crystal & space group & case & functional & remark & result \\
\hline
In2AlGaP3As & Cm & - & DFT (PBE) & - & compression modulus 65 GPa \\
delafossite PdCoO2 & - & - & DFT (PBE) & - & E_f -0.9 eV atom⁻¹ \\
SnSi3 & P21/m & Ga substituting for Sn, 1 in 8 & AM05 & doubtful: it includes the strain energy of another functional's geometry & substitution energy -0.7 eV \\
Sc2AsPO8 & I-4m2 & - & DFT-LDA & doubtful & electron effective mass 0.88 m0 \\